Calculated properties

When trigonal PbZn2N2 (P-3m1, trigonal) is calculated with GGA-PBE (remark: without LO-TO splitting), the top zone-centre optical mode is 347 cm⁻¹. We ran GFN1-xTB (tight binding) on tetragonal Sn2GeSi (P-4m2, tetragonal) (remark: without LO-TO splitting) and found that its top zone-centre optical mode is 339 cm⁻¹. We ran r2SCAN meta-GGA on hexagonal Y2ScAlO6 (P-6m2, hexagonal) ((0001) in-plane biaxial strain of +0.5%) (remark: without LO-TO splitting) and found that its top zone-centre optical mode is 854 cm⁻¹. When trigonal GaAl2P2N (P3m1, trigonal) is calculated with GGA-PBEsol (remark: without LO-TO splitting), the top zone-centre optical mode is 660 cm⁻¹. When trigonal Al3As2Sb (P3m1, trigonal) ((0001) in-plane biaxial strain of +0.5%) is calculated with SevenNet-0+D3(BJ) (machine-learned potential) (remark: without LO-TO splitting), the top zone-centre optical mode is 340 cm⁻¹. When orthorhombic Pb4CGe3 (Amm2, orthorhombic) is calculated with DFT-LDA (remark: without LO-TO splitting), the top zone-centre optical mode is 431 cm⁻¹. We ran MACE-MPA-0 (machine-learned potential) on B2 ScPt (Pm-3m, cubic) (remark: without LO-TO splitting) and found that its top zone-centre optical mode is 147 cm⁻¹. When trigonal HfTi4NbC6 (P3m1, trigonal) is calculated with PET-MAD-S 1.6 (machine-learned potential) (remark: without LO-TO splitting), the top zone-centre optical mode is 715 cm⁻¹.